Calculated properties

HSE06 hybrid DFT gives a neutral O vacancy (next to 2 Ga and 1 Ge) in Sc2Ga2GeO8 (C2/m) (26-atom cell) a mean outward shift of the defect site's first shell of neighbours of -0.007 Å and a largest shift of a host atom of 0.198 Å.

r2SCAN meta-GGA predicts that a V_Sc^{×} center in ScCo2 (Fd-3m) (24-atom host supercell) has a mean outward shift of the defect site's first shell of neighbours of -0.059 Å and a largest shift of a host atom of 0.368 Å.

r2SCAN meta-GGA gives a Rb_Au^{×} center in RbKAuP (Ama2) (32-atom host supercell) a mean outward shift of the defect site's first shell of neighbours of 0.330 Å and a largest shift of a host atom of 0.418 Å.

r2SCAN meta-GGA predicts that a neutral Y vacancy (15-fold site) in Y3AlN (Cmcm) (30-atom cell) has a mean outward shift of the defect site's first shell of neighbours of 0.271 Å and a largest shift of a host atom of 0.274 Å.

r2SCAN meta-GGA gives a neutral Te vacancy (site 1 of 8) in MgCd5Hg2Te8 (Pm) (32-atom cell) a mean outward shift of the defect site's first shell of neighbours of 0.218 Å and a largest shift of a host atom of 0.493 Å.

r2SCAN+D3(BJ) predicts that a V_S^{×} center (site 2 of 3) in ordered W0.75Mo0.25S0.75Se1.25 (P3m1) (36-atom host supercell) has a mean outward shift of the defect site's first shell of neighbours of -0.022 Å and a largest shift of a host atom of 0.055 Å.

r2SCAN meta-GGA predicts that a V_S^{×} center in ordered YTe0.5S0.5 (P6_3/mmc) (32-atom host supercell) has a mean outward shift of the defect site's first shell of neighbours of 0.011 Å and a largest shift of a host atom of 0.043 Å.

r2SCAN meta-GGA gives a V_Pd^{×} center (site 4 of 4) in Ca2MnPd9 (P4/mmm) (24-atom host supercell) a mean outward shift of the defect site's first shell of neighbours of -0.037 Å and a largest shift of a host atom of 0.192 Å.

r2SCAN meta-GGA predicts that a Hf_Al^{×} center (site 3 of 4) in ScHf2Al9 (P4/mmm) (24-atom host supercell) has a mean outward shift of the defect site's first shell of neighbours of 0.011 Å and a largest shift of a host atom of 0.044 Å.

r2SCAN meta-GGA predicts that a V_N^{×} center (next to 2 Hf and 4 Ti) in Hf3ZrTi2N6 (P4/mmm) (48-atom host supercell) has a mean outward shift of the defect site's first shell of neighbours of 0.081 Å and a largest shift of a host atom of 0.102 Å.

r2SCAN+D3(BJ) gives a neutral S vacancy (site 2 of 4) in TaNb2MoS8 (Pmm2) (24-atom cell) a mean outward shift of the defect site's first shell of neighbours of 0.131 Å and a largest shift of a host atom of 0.374 Å.

r2SCAN meta-GGA predicts that a Ca_Sn^{×} center in Ca3Ni4Sn4 (I-43m) (33-atom host supercell) has a mean outward shift of the defect site's first shell of neighbours of 0.143 Å and a largest shift of a host atom of 0.272 Å.

r2SCAN meta-GGA gives a v_V^{×} center (site 4 of 5) in V12Ga3Sn (Pmmm) (32-atom host supercell) a mean outward shift of the defect site's first shell of neighbours of 0.038 Å and a largest shift of a host atom of 0.150 Å.

DFT (PBEsol) predicts that a V_In^{×} center (site 3 of 4) in MgIn9Ga2 (P4/mmm) (24-atom host supercell) has a mean outward shift of the defect site's first shell of neighbours of -0.070 Å and a largest shift of a host atom of 0.503 Å.

DFT (PBEsol) predicts that a V_Sc^{×} center in ScMnCo2C (P2/m) (30-atom host supercell) has a mean outward shift of the defect site's first shell of neighbours of -0.050 Å and a largest shift of a host atom of 0.212 Å.

r2SCAN meta-GGA predicts that a neutral Se-on-S antisite (site 3 of 3) in GaAsS3Se (P1) (36-atom cell) has a mean outward shift of the defect site's first shell of neighbours of 0.045 Å and a largest shift of a host atom of 0.076 Å.

r2SCAN meta-GGA predicts that a Mg_La^{×} center in MgLaNO (Pca2_1) (32-atom host supercell) has a mean outward shift of the defect site's first shell of neighbours of -0.069 Å and a largest shift of a host atom of 0.386 Å.

DFT (PBEsol) predicts that a V_Cr^{×} center (6-fold site) in MgCr5S8 (I-4m2) (28-atom host supercell) has a mean outward shift of the defect site's first shell of neighbours of 0.126 Å and a largest shift of a host atom of 0.224 Å.

HSE06 hybrid DFT predicts that a V_Lu^{×} center in LuSi2NbO8 (I-4) (60-atom host supercell) has a mean outward shift of the defect site's first shell of neighbours of 0.121 Å and a largest shift of a host atom of 0.202 Å.

DFT (PBEsol) predicts that a V_Te^{×} center (site 3 of 5) in Sn2Ge4SeTe5 (P1) (24-atom host supercell) has a mean outward shift of the defect site's first shell of neighbours of -0.146 Å and a largest shift of a host atom of 0.477 Å.

r2SCAN+rVV10 gives a neutral Ta vacancy in Ta2NbMoSe8 (Imm2) (24-atom cell) a mean outward shift of the defect site's first shell of neighbours of 0.045 Å and a largest shift of a host atom of 0.107 Å.

r2SCAN+rVV10 predicts that a V_Te^{×} center (next to 3 Mo) in ordered W0.25Mo0.75S0.5Te1.5 (Imm2) (24-atom host supercell) has a mean outward shift of the defect site's first shell of neighbours of 0.033 Å and a largest shift of a host atom of 0.258 Å.

DFT (PBEsol) gives a V_Ge^{×} center (site 4 of 8) in ordered GeS0.5Se0.5 (Cm) (48-atom host supercell) a mean outward shift of the defect site's first shell of neighbours of 0.043 Å and a largest shift of a host atom of 0.190 Å.

r2SCAN meta-GGA predicts that a V_Hf^{×} center in Hf2NbAg (P4/mmm) (32-atom host supercell) has a mean outward shift of the defect site's first shell of neighbours of -0.037 Å and a largest shift of a host atom of 0.231 Å.

r2SCAN meta-GGA gives a V_In^{×} center (site 3 of 4) in In4Al3As4Sb3 (Imm2) (28-atom host supercell) a mean outward shift of the defect site's first shell of neighbours of -0.220 Å and a largest shift of a host atom of 0.268 Å.

r2SCAN meta-GGA predicts that a neutral Mo-on-Cu antisite in TiMoCu (P4/nmm) (24-atom cell) has a mean outward shift of the defect site's first shell of neighbours of 0.032 Å and a largest shift of a host atom of 0.126 Å.

DFT (PBEsol) predicts that a V_Si^{×} center (site 5 of 6) in ordered Sn0.3Ge0.1Si0.6 (Cm) (30-atom host supercell) has a mean outward shift of the defect site's first shell of neighbours of -0.433 Å and a largest shift of a host atom of 1.267 Å.

r2SCAN meta-GGA predicts that a V_Pd^{×} center (site 5 of 5) in MoPd12Au3 (P4/mmm) (32-atom host supercell) has a mean outward shift of the defect site's first shell of neighbours of -0.036 Å and a largest shift of a host atom of 0.085 Å.

r2SCAN meta-GGA gives a neutral Zn vacancy (site 1 of 3) in Cd4Zn3Se2Te5 (R3m) (42-atom cell) a mean outward shift of the defect site's first shell of neighbours of -0.111 Å and a largest shift of a host atom of 0.275 Å.

HSE06 hybrid DFT gives an I_In^{×} center in K2NaInI4 (P2/m) (32-atom host supercell) a mean outward shift of the defect site's first shell of neighbours of 0.095 Å and a largest shift of a host atom of 0.478 Å.

r2SCAN meta-GGA predicts that a neutral Rh vacancy in Ca2IrRh3 (R-3m) (24-atom cell) has a mean outward shift of the defect site's first shell of neighbours of 0.040 Å and a largest shift of a host atom of 0.082 Å.

r2SCAN meta-GGA predicts that a neutral Zr vacancy (11-fold site) in Zr6SnBi2 (P31m) (27-atom cell) has a mean outward shift of the defect site's first shell of neighbours of -0.024 Å and a largest shift of a host atom of 0.092 Å.